formula	space group	method	remark	highest-frequency Γ mode without LO–TO splitting [cm^-1]
HfPdCu	I4mm	PET-MAD-S 1.6 (machine-learned potential)	without LO-TO splitting	190
Ta2Ru2NiCo3	C2/m	GGA-PBEsol	without LO-TO splitting	289